Simulation summary

With r2SCAN+rVV10, we obtain for rutile SnO2(110) with 9.3 H/nm² adsorbed on the clean surface (1.29 nm² cell) (remark: a rebuilt layer, which a real surface needn't reach; sensitive to the slab's thickness) a number of cleaved back bonds in the supercell of 14.
With r2SCAN+rVV10//rev-vdW-DF2, we obtain for NiCl* + H* → Ni* + HCl* on an Al-terminated NiAl(100) slab (remark: the same calculation in rev-vdW-DF2 missed its lab check; freeing the products takes more than this barrier; the path's real top is probably higher; only an estimate, as no saddle converged; a reactant or product has no intact minimum) an activation energy relative to the separately adsorbed reactants of 2.55 eV.
With DFT-HSE06, we obtain for a substitutional silver impurity in cubic carbon [Fd-3m, #227] (charge +1, spin 1, about C3v symmetry, nucleus: C with 4 C at 1.53 to 1.55 Å, 2.29 Å from the atom with the most spin, mean of 3 alike) an A_iso(¹³C) of 12.4 MHz, an anisotropic ¹³C HFC A_aniso (A∥ = A_iso + 2A_aniso) of 1.87 MHz, a N↑ − N↓ in the atom's Voronoi cell of 0.028 electrons, an atomic s spin population ρ_s (PAW sphere) of 0.004 electrons and a spin-up minus spin-down p occupation in the atom's PAW sphere of 0.017 electrons.
Calculations on the band of the rock of CH2 bonded to C and N (mixed with the rock of CH3 bonded to C; the lower in wavenumber of 2 such; 2 modes per cell) at the reacting site before the step O-SiH2(NEt2)* + H2O → O-SiH2(OH)* + HNEt2 (earlier: SiH2(NEt2)2 binds at O-H and loses NEt2 as HNEt2) on amorphous InGaZnO4 with 6.9 OH per nm² (1.2 nm² cell) with DFT-PBEsol (remark: not checked against measurements; one small patch, and a learned potential made the glass) yield an IR intensity per cell from the dynamic dipole normal to the surface of 3.9 km/mol.
With HSE06 on r2SCAN geometries, we obtain for an In atom (bonded to 5 O at 2.11 to 2.23 Å) in amorphous In-Ga-Zn-O (In:Ga:Zn = 10:1:1) (defect-free, quenched sample 7) (remark: such values missed their lab check, which had only other elements; a learned potential made the glass) a ¹¹⁵In C_Q of 340 MHz.
Calculations on the reaction TiCpCl2* → TiCpCl* + Cl* on Si/Ti-terminated Ti5Si3(0001) with rev-vdW-DF2 (remark: the program warned about an electronic state) yield a Ti-Cl bond length in the transition state (breaking bond) of 3.27 angstrom, a TS imaginary mode frequency with a frozen slab (absolute value) of 96 cm⁻¹, a q_ads(TS), net Bader charge of -1.24 e and a ΔE_ZPE‡ for the forward reaction of -0.06 eV.
With rev-vdW-DF2, we obtain for ZrCl4(g) + 2 SiH4(g) → ZrSi2(s) + 2 H2(g) + 4 HCl(g) (remark: this method missed its lab check, putting depositions too far uphill) a reaction energy from total electronic energies of 3.06 eV, a reaction free energy at 200 °C with each gas at 1 bar of 1.40 eV, a reaction free energy at 300 °C with each gas at 1 bar of 1.07 eV and a reaction free energy at 400 °C with each gas at 1 bar of 0.74 eV.
Calculations on a Zn atom (bonded to 4 O at 1.95 to 2.07 Å) in amorphous In-Zn oxide (In:Zn = 1:5) (defect-free, quenched sample 5) with HSE06 on r2SCAN geometries (remark: such values missed their lab check; a learned potential made the glass) yield a QCC C_Q for Zn-67 of 25.9 MHz.
Calculations on in-plane Hf diffusion at the Cu(111)/TiN(111) coincidence interface (N-terminated TiN) (matched at 4:3 surface cells, rotated by 30°, TiN strained by -2.4% and -2.4%) with RPBE (remark: the same calculation in r2SCAN missed its lab check; an idealized interface; may depend on the cell's width) yield a minimum activation energy over directions, referenced to bulk diffusion of 2.12 eV and a Q_gb,min − Q_bulk + E_seg of -0.86 eV.
Calculations on (001)-oriented polar orthorhombic HfO2 (space group Pca2_1) between short-circuited zirconium-terminated ZrB2(0001) electrodes (8 cation planes thick, AlB2-type ZrB2 strained to fit the film, abrupt single-domain model, polarization counted from cubic fluorite, planes counted from the interface that the polarization points away from) with r2SCAN+rVV10 (remark: not checked against measurements) yield a DOS at the Fermi level in cation layer 7 of 0.032 per eV per cation and a DOS at the Fermi level in cation layer 8 of 0.23 per eV per cation.
With RPBE, we obtain for a single tungsten adatom on Ru(0001) whose surface layer is a quarter Ga (remark: not checked against measurements; the added element's arrangement is assumed) a lowest hopping diffusion barrier of 1.332 eV.
With DFT-r2SCAN, we obtain for an O atom (bonded to 4 In; 2.60 Å from the defect) at an O vacancy (charge +2; the missing O was bonded to 4 In; nearest metals In at 2.2 Å, In at 2.5 Å, In at 2.5 Å, In at 2.6 Å and In at 3.1 Å) in amorphous In-Ga-Zn-O (In:Ga:Zn = 4:1:1) (remark: such values missed their lab check; a learned potential made the glass) an electric quadrupole coupling constant C_Q of the O-17 nucleus of -2.39 MHz and a quadrupole asymmetry parameter η of 0.53.
With a mean-field microkinetic model on RPBE//rev-vdW-DF2 (worse than guessing on published processes), we obtain for the Co(acac)3/SiH4/H2 thermal ALD process for CoSi2 on CoSi2(110) with mixed Co/Si termination (doses: 10 Pa for 2 s then 100 Pa for 10 s then 100 Pa for 10 s, with 5 s purges, acac: acetylacetonate) (remark: this model missed its lab check; the model has no sink for the precursor's carbon, so any that stays limits growth; saturation is unsure, as dense layers rebuild the surface; no growth of CoSi2; that may be false, as this functional puts deposition too far uphill; not yet steady) a net growth per cycle (GPC) of Co at 100 °C of 0.00 atoms/nm² and a net growth per cycle (GPC) of Si at 100 °C of 0.0060 atoms/nm².
Calculations on substitutional nitrogen on the oxygen site next to substitutional sodium on the magnesium site in magnesium monoxide (charge +1, spin 1/2, about Cs symmetry, nucleus: Mg with 5 O at 1.92 to 2.17 Å and 1 N at 1.96 Å, 1.96 Å from the atom with the most spin) with r2SCAN on HSE06 geometries (remark: this charge is never the stable one) yield a C_Q(²⁵Mg) of 12.8 MHz and a N↑ − N↓ in the atom's Voronoi cell of -0.004 electrons.
Calculations on gaseous GaMeI2 (name: diiodo(methyl)gallium) with G0W0@ωB97X-D3(BJ)//ωB97X-D3(BJ) yield a binding energy of the occupied level numbered 1 from the HOMO, degenerate sets counted once of 9.6 eV.
Calculations on the gas-phase dissociative electron attachment e⁻ + Co(EtCp)(OH) → Co(EtCp) + OH⁻ with PBE0-D3(BJ)//ωB97X-D3(BJ) (remark: not checked against measurements) yield a 0 K thermochemical limit for the reaction of 2.63 eV.
Calculations on a free-standing (111) film of 5 cation layers cut from cubic (Fm-3m) ZrO2 (with 2 × (O replaced by 2 F) on each face per 45 Å² cell) with PBEsol on r2SCAN+rVV10 geometries (remark: not checked against measurements; the film left that phase as it relaxed, and what it became depends on the search) yield a slab excess energy over the bulk crystal and isolated HF and H2O at 0 K, divided by the combined area of both faces of -0.510 J m-2, an energy above the monoclinic bulk (space group P21/c), with HF and H2O referenced to the free molecules at 0 K of 0.9 meV per cation and an absolute value of the vacuum-level discontinuity across the film of 0.00 eV.
Calculations on an additional atom of tantalum in hexagonal niobium(III) nitride [P-6m2, #187] (having taken the site of one Nb, which it pushed off) with DFT-r2SCAN yield a Bader charge on Ta of 1.80 e, a Ta site moment, m(Ta) of 0 μB, a relaxation volume of 33.4 Å3 and a minimum Ta-N distance of 2.11 angstrom.
With DFT-HSE06, we obtain for substitutional fluorine on the oxygen site next to substitutional tin on the hafnium site in m-hafnium dioxide (charge 0, spin 1/2, on the O site with 3 Hf at a mean 2.08 Å, about C1 symmetry, nucleus: O with 3 Hf at 2.09 to 2.20 Å, 2.55 Å from the atom with the most spin) (remark: this charge is never the stable one) a ¹⁷O isotropic hyperfine coupling constant of -55.1 MHz, an A_dip(¹⁷O) (A∥ = A_iso + 2A_dip) of -9.41 MHz, a C_Q(¹⁷O) of 1.01 MHz, a η of 0.30, a N↑ − N↓ in the atom's Voronoi cell of 0.072 electrons and an atomic s spin population ρ_s (PAW sphere) of 0.006 electrons.
With RPBE ΔSCF on r2SCAN+rVV10 geometries, we obtain for a C atom (bonded to 3 H and C; one of 3 alike) of intact adsorbed (3-aminopropyl)triethoxysilane on bare Cu(111) surface (coverage 0.67 per nm²) (remark: not checked against measurements) a core-level C 1s binding-energy shift (relative to C bonded to 3 H and C in gaseous APTES, after adding the adsorbate-free surface's work function) of -0.94 eV.
Calculations on diffusion of interstitial carbon in hexagonal rhenium [P63/mmc, #194] (in the fastest direction, within the (001) plane, under 1 bar each of CH4 and H2, as if the solution stayed dilute and no compound formed) with RPBE + harmonic transition-state theory on rescaled r2SCAN geometries and vibrations (remark: the same calculation in r2SCAN missed its lab check on diffusivities; beyond the dilute limit, so only a formal value) yield a log10 permeability in atoms/(m·s) at 800 °C of 11.2.
Calculations on a vacancy of Ge next to a vacancy of Ge in diamond-cubic Ge [Fd-3m] (net spin 1 μB at charge -1 and 2 μB at charge -2) with HISS (remark: the spin is unsure; such values missed their lab check) yield a photoluminescence linewidth at 0 K for recombination of a valence-band hole with the defect in charge state -2 of 0.06 eV.
With DFT-r2SCAN, we obtain for an In atom (bonded to 6 O at 2.10 to 2.23 Å) in amorphous In-Zn oxide (In:Zn = 2:1) (defect-free, quenched sample 3) (remark: such values missed their lab check, which had only other elements; a learned potential made the glass) a ¹¹⁵In C_Q of 172 MHz and a quadrupole asymmetry parameter η of 0.44.
Calculations on one NH3 molecule in BSG dielectric containing four boron atoms per 15 silicon atoms (represented by Si30B8O72) (at one cell's bottleneck, in a ring of 8 Si, 2 B and 10 O atoms, centred 2.02 Å from the nearest atom of the undisturbed glass, closest contact H to O 2.28 Å) with r2SCAN+rVV10 (remark: not checked against measurements; the glass is a bond-switching model) yield a permeation energy barrier ΔE_perm (top of the easiest pathway through the glass, with the free gas as zero) of -0.09 eV, an activation energy for diffusion, from the most stable site to the top of the easiest path through the glass of 0.96 eV and a ZPE correction to the activation energy of permeation of 0.10 eV.
With r2SCAN on r2SCAN+rVV10 geometries, we obtain for a C atom (in C2H6GaN; bonded to 3 H and N; one of 2 alike) of the adsorbed product of the step O-Ga(NMe2)2* + H → O-Ga(NMe2)* + HNMe2 (earlier: Ga(NMe2)3 monomer binds at O-H and loses NMe2 as HNMe2) on α-cristobalite SiO2(101) with 4.9 single silanols per nm² (coverage 0.61 per nm²) (remark: the product may have lower forms) a Bader effective charge of carbon in the ground state of 0.35 e, a Bader charge of C with the core hole (hole charge included) of -0.75 e, an adsorbate's uptake of Bader electrons in response to core ionisation (overstates the charge transfer) of 0.12 and a difference between the highest and lowest initial-state C 1s shifts of like atoms of 0.06 eV.
With DFT-PBEsol, we obtain for polar orthorhombic (Pca21) ZrO2 with Sc on 12.5% of the cation sites and compensating vacancies on 3.12% of the O sites ((111) film at 0% biaxial strain, one quasi-random Zr28Sc4O62 cell, single domain, axis 1 the long one and 3 along the polarization as counted from fluorite) (remark: not checked against measurements) an elastic stiffness coefficient c11 (Voigt notation) of 299 GPa, an elastic stiffness coefficient c22 (Voigt notation) of 372 GPa, an elastic stiffness coefficient c33 (Voigt notation) of 382 GPa, an elastic stiffness coefficient c23 (Voigt notation) of 129 GPa, an elastic stiffness coefficient c13 (Voigt notation) of 99 GPa and an elastic stiffness coefficient c12 (Voigt notation) of 133 GPa.
Calculations on Al on Ti's site next to Ga on Ti's site in rutile TiO2 [P42/mnm] (charge -1, spin 1/2, about C1 symmetry, nucleus: O with 1 Al at 1.96 Å, 1 Ga at 2.06 Å and 1 Ti at 2.19 Å, with the most spin) with DFT-HSE06 (remark: this charge is never the stable one) yield a ¹⁷O isotropic hyperfine coupling constant of -53.9 MHz, an A_dip(¹⁷O) (A∥ = A_iso + 2A_dip) of -132 MHz, a C_Q(¹⁷O) of -14.1 MHz, a η of 0.03, a N↑ − N↓ in the atom's Voronoi cell of 0.893 electrons and an atomic s spin population ρ_s (PAW sphere) of 0.013 electrons.
Calculations on interstitial chlorine in cubic Al4Sb3As [P-43m, #215] (an ordered alloy, in the growth that favours it most, with chemical potentials relative to the elements of -2.31 eV for Cl) with r2SCAN+rVV10 with HSE06 band edges (remark: a lower state may be missing; not checked against measurements) yield a ΔE_f(q = +1) with the Fermi energy at the VBM of 2.23 eV, a ΔE_f(q = 0) with the Fermi energy at the VBM of 3.02 eV, a ΔE_f(q = -1) with the Fermi energy at the VBM of 3.34 eV and a midgap formation energy of 2.63 eV.
With DFT-HSE06, we obtain for a near-interface O vacancy with 2 N substituted for 2 O beside it, for amorphous Al2O3 on amorphous InGaZnO4 (0.6 Å into the amorphous Al2O3 from interface 1) (remark: one site in one model; involves a charge at which two N have bonded as N2 or its anion) a total spin moment in charge state +6 of 0.00 μB.
With HSE06 on r2SCAN geometries, we obtain for an O atom (bonded to 3 In; 3.65 Å from the defect) at an O vacancy holding one H (charge -1; as H on metal; the missing O was bonded to 3 In; nearest metals In at 1.7 Å, In at 2.0 Å, In at 2.3 Å, In at 2.9 Å and Zn at 3.4 Å) in In-Zn-O in the amorphous phase (In:Zn at. ratio 5:1) (remark: such values missed their lab check; a learned potential made the glass; the structure isn't a minimum in HSE06; it may ionize in a larger cell; metals trap two of the electrons, and in HSE06 such forms are almost never as stable as charge +1) an electric quadrupole coupling constant C_Q of the O-17 nucleus of 3.80 MHz.
Calculations on Al(CH3)2Cl* → Al(CH3)Cl* + CH3* on the Al/Rh-terminated RhAl(110) surface with 15.8 preadsorbed Al atoms/nm² (1.01 nm² cell) with harmonic transition-state theory on optB88-vdW//rev-vdW-DF2 (remark: the same calculation in rev-vdW-DF2 missed its lab check on clean surfaces' barriers; the surface itself rearranges; may be too fast, as any rise to the separated fragments isn't counted) yield a log10(k_1/s⁻¹), forward step, T = 200 °C of 12.4, a log10(k_1/s⁻¹), forward step, T = 300 °C of 12.4, a log10(k_1/s⁻¹), forward step, T = 400 °C of 12.4 and a log10 γ at 300 °C, γ = reaction probability per gas-surface collision of 0.0.
Calculations on a reconstructed hydroxylated tetragonal SrTiO3(001), SrO-terminated, with OH bridging two Sr and lattice OH, after replacing 6.6 OH per nm² by Br (1.21 nm² cell) with rev-vdW-DF2//r2SCAN+rVV10 (remark: a rebuilt layer, which a real surface needn't reach) yield a ΔV_vac relative to the unmodified surface, referenced to the bulk-like potential in the slab interior of 2.77 eV.